## clean Si(001)-2×1, band of the rock of CH3 bonded to Ge (mixed with the scissor of GeH2 bonded to C and Si; the lower in wavenumber of 2 such; one mode per cell) at the reacting site after the step GeH3CH3(g) → GeH2CH3* + H* (at the two atoms of one dimer (bare Si and bare Si)), 2.4 nm² cell
DFT (PBEsol) results
remark: the product may have lower forms
harmonic vibrational wavenumber ν̃: 786 cm^-1

## gas-phase reaction Hf(CH3)2Cp2 + SiCl(OSiH3)3 → Hf(CH3)2CpCl + Si(OSiH3)3(cyclo[CHCHCHCHCH]), second reactant: a molecular model of a chloride; surface modeled: silica
ωB97X-D3(BJ) results
distance between the Hf and C atoms of the reacting bond in the first reactant: 2.50 Å
Mayer bond index for the Hf-C bond that reacts in the first reactant: 1.67
net charge on the Hf atom in reactant 1 by Hirshfeld partitioning: 0.53 e
length of the reacting Si–Cl bond in the second reactant: 2.06 Å
MBO(Si–Cl) for the reacting bond in the second reactant: 1.12
Hirshfeld partial charge on Si at the reaction site of the second reactant: 0.57 e

## saddle point for gas-phase formation of CH3N(CH3)SiH2SiH2Cl from SiH3N(CH3)2 and SiHCl by insertion, singlet path
ωB97X-D3(BJ) results
interatomic distance R(Si-H) of the cleaving bond: 1.72 Å
Si-H Mayer bond order (breaking bond): 0.41
r_Si–Si (bond being formed): 2.42 Å
Mayer bond order for the newly forming silicon–silicon bond: 0.69
interatomic distance R(Si-H) of the incipient bond: 1.67 Å
Mayer bond order of the forming Si-H bond: 0.52

## wurtzite ZnO in P63mc, Na on Zn's site next to Si on Zn's site, charge +1, C1 symmetry, local vibrational mode: the 3rd highest of 4
r2SCAN meta-GGA results
remark: its lab check passed, but had no case like this
harmonic vibrational frequency shift on substituting ³⁰Si for the defect's ²⁸Si: -12.0 cm^-1

## the reactant complex of the gas-phase protolysis NbF2I3 + HI → NbFI4 + HF, singlet
ωB97X-D3(BJ) results
molar entropy at 298 K and 1 bar referenced to the isolated reactants: -134.8 J/(mol K)
Σq_Hirshfeld (atoms of reactant 1): -0.19 e

## rutile TiO2, rhodium substituting for titanium (RhTi), net spin 2 μB at charge +1 and 1 μB at charge 0, in a metastable form at charge +1 and 0
r2SCAN meta-GGA results
remark: depends on the cell's size; such values missed their lab check
0 K emission peak width (FWHM) for capture of a CBM electron by the +1 charge state: 0.45 eV

## gas-phase protolysis Pt(acac)2 + HN(CH3)2 → Pt(N(CH3)2)(acac) + Hacac, Hacac: acetylacetone (enol), acac: acetylacetonate
ωB97M-V//ωB97X-D3(BJ) results
remark: this method missed its lab check on activation energies; the saddle lies below the separated products
enthalpy of activation at 298 K (singlet pathway, from separated reactants): 85.6 kJ mol⁻¹

## unsupported 6-cation-layer HfO2 (-111) slab cleaved from the monoclinic P21/c phase, with 2 H2O taken up on each face per 44 Å² cell
r2SCAN+rVV10 results
remark: the same calculation in HSE06 missed its lab check; sensitive to the arrangement of H; the k-mesh can miss a band edge
average bulk-referenced IP of the two surfaces: 6.50 eV

## bare m-ZrO2(-111) surface, ordered monolayer of the alcohol C4H10O (R-OH → RO* + H*, R = butyl, H* on a surface anion)
optB88-vdW on rev-vdW-DF2 geometries results
remark: not checked against measurements; a small difference, which magnifies errors; at one density or more, protons moved, so the layer isn't quite the equation's product
energy change per molecule added on taking the packing density from 2.25 to 4.51 per nm² (negative if energy is released): -1.5 eV

## Mo substituting for Cu at the coincidence interface of Al-terminated θ-CuAl2(001) with O-terminated α-quartz SiO2(0001), one solute atom per 1.08 nm², matched at 3:5 surface cells, rotated by 15°, SiO2 strained by 3.5% and -0.4%
RPBE results
remark: not checked against measurements; an idealized interface, with no sites tried inside the SiO2; the partner has distorted
energy change on moving the solute from a substitutional site in bulk CuAl2 to the most stable segregation site: -1.01 eV

## BiSbTe3 in P2/m, monoclinic, niobium substituting for bismuth (NbBi), an ordered alloy
r2SCAN+rVV10 results
r_min(Nb–Te), charge state q = +2: 2.80 Å
displacement of Nb from the lattice site in charge state +2: 0.18 Å
r_min(Nb–Te), charge state q = +1: 2.81 Å
displacement of Nb from the lattice site in charge state +1: 0.18 Å
r_min(Nb–Te), charge state q = 0: 2.84 Å
displacement of Nb from the lattice site in charge state 0: 0.17 Å

## w-AlN, antimony substituting for nitrogen (SbN), charge +2, spin 1, about Cs symmetry, nucleus: N with 4 Al at 1.87 to 1.91 Å, 2.99 Å from the atom with the most spin, mean of 2 alike
HSE06 hybrid DFT results
principal component of A(¹⁴N) with the smallest absolute value: 6.22 MHz
nitrogen-14 hyperfine interaction tensor eigenvalue with the middle absolute value: 6.26 MHz
A(¹⁴N) principal value (largest in magnitude): 15.4 MHz
core contribution to A_iso(¹⁴N): -2.90 MHz